Computed values

* non-crystalline In–Ga–Zn oxide with [In]:[Ga]:[Zn] = 3:1:2, Zn atom (with a share of the trapped electrons; neighbours O at 1.95, 2.03 and 2.06 Å; nearest metal Ga at 2.42 Å; 1.85 Å from the defect) at an O vacancy (charge 0; the missing O was bonded to 1 In, 1 Ga and 2 Zn; nearest metals Ga at 1.8 Å, Zn at 1.9 Å, Zn at 2.4 Å, In at 2.5 Å and In at 3.4 Å): LAK on r²SCAN geometries (remark: such values missed their lab check; a learned potential made the glass) nuclear quadrupole coupling constant C_Q of ⁶⁷Zn 8.9 MHz, quadrupolar asymmetry parameter ηQ 0.85
* InGaZnO4 in the amorphous phase, Zn atom (bonded to 5 O; 3.68 Å from the defect) at interstitial H (charge -1; as H on metal; nearest metals Zn at 1.7 Å, Zn at 1.8 Å, In at 2.2 Å, Zn at 2.5 Å and In at 3.2 Å): LAK on r²SCAN geometries (remark: such values missed their lab check; a learned potential made the glass; usually not the lowest form at this charge) nuclear quadrupole coupling constant C_Q of ⁶⁷Zn -18.2 MHz